We ran HSE06 on rubidium strontium titanium bromide (RbSrTiBr₆) (Cc) and found that its computed direct gap Eg^dir is 2.63 eV. We ran HSE06 on thallium indium iodide (Tl₄InI₅) (I4/m) and found that its computed direct gap Eg^dir is 2.21 eV, its computed fundamental gap including spin–orbit effects is 1.93 eV and its computed minimum direct band gap with spin-orbit coupling is 1.93 eV. We ran HSE06 on MgCd2F6 (P42/mnm) and found that its computed direct gap Eg^dir is 6.22 eV and its computed fundamental gap including spin–orbit effects is 5.90 eV. When Se2S (P21) is calculated with HSE06, the computed direct gap Eg^dir is 2.22 eV, the computed fundamental gap including spin–orbit effects is 2.08 eV and the computed minimum direct band gap with spin-orbit coupling is 2.08 eV.